DFT results

compound & space group & theory & min. optical phonon freq. at Γ (imag. as negative) [cm⁻¹] \\
\hline
monoclinic LaAg₃Al & Cm & DFT-PBEsol & 45.34 \\